compound	system	method	result
Sc_Al–Sc_Al pair at the 180° (11-20) domain wall in wurtzite AlN	armchair IDB, pair at (0.333, 0.667, 0) and (-0.667, -0.333, 0) of nonpolar parent cell, total charge 0, DW area 107 Å²/pair	r²SCAN+rVV10	smallest Sc bond length, most stable domain-wall configuration 2.01 Å; Bader charge of Sc at its most stable site at the domain wall 1.87 e; distance from Sc to its nearest bonded neighbour in the preferred domain 2.01 Å; AIM charge of Sc (Bader partitioning) in the domain of lowest energy 1.88 e
Sc in place of Al paired with O in place of N at the 180° domain wall on (10-10) in wurtzite AlN	the zigzag inversion boundary IDB*, charge +1, defect at (0.333, 0.667, 0) and (-0.333, 0.333, 0) of the non-polar parent's cell, one defect per 185 Å² of wall	r²SCAN+rVV10	smallest Sc bond length, most stable domain-wall configuration 2.00 Å; Bader charge of Sc at its most stable site at the domain wall 1.91 e; smallest O bond length, most stable domain-wall configuration 1.88 Å; Bader charge of O at its most stable site at the domain wall -1.72 e; distance from Sc to its nearest bonded neighbour in the preferred domain 2.01 Å; AIM charge of Sc (Bader partitioning) in the domain of lowest energy 1.90 e